Simulation summary

Crystal  Space group  Case  Method  Mean lattice parameter ⟨a⟩ (host-cell basis) [Å]
Mo  Im-3m  ordered alloy with Te on 1 of 16 Mo sites, neutral Mo15Te cell of symmetry Pm-3m  DFT (PBEsol)  3.146